The Ca–vacancy complex (Ca_Zr–v_O) in m-ZrO2 (charge state 0, at the O site coordinated by 3 Zr at 2.05–2.16 Å) was studied in DFT (r2SCAN) (remark: such values missed their lab check, which had only other elements), where its initial-state ΔBE(Zr 3d) vs. defect-free crystal (single atom at r = 2.8 Å from defect center) equals -0.10 eV, its initial-state ΔBE(Zr 3d) vs. defect-free crystal (single atom at r = 3.2 Å from defect center) equals 0.18 eV, its initial-state ΔBE(Zr 3d) vs. defect-free crystal (single atom at r = 3.8 Å from defect center) equals -0.15 eV and its initial-state ΔBE(Zr 3d) vs. defect-free crystal (single atom at r = 5.2 Å from defect center) equals 0.30 eV.